{"compound": "Ga2O3 with an amorphous structure", "system": "Ga atom (bonded to 4 O; 3.31 Å from the defect) at interstitial H (charge -1; as a hydroxyl; nearest metals Ga at 2.4 Å, Ga at 2.4 Å, Ga at 2.9 Å, Ga at 3.3 Å and Ga at 3.4 Å)", "method": "HSE06 on r2SCAN geometries", "remark": "such values missed their lab check; a learned potential made the glass; metals trap two of the electrons; includes a lasting rearrangement of the glass", "quadrupole coupling C_Q of ⁷¹Ga [MHz]": 9.8}
{"compound": "a-In–Ga–Zn–O with cation ratio In:Ga:Zn = 1:4:1", "system": "Ga atom (bonded to 4 O at 1.81 to 1.92 Å), defect-free, melt-quenched sample 6", "method": "HSE06 on r2SCAN geometries", "remark": "such values missed their lab check; a learned potential made the glass; the sign means little, as η is near 1", "quadrupole coupling C_Q of ⁷¹Ga [MHz]": -17.9}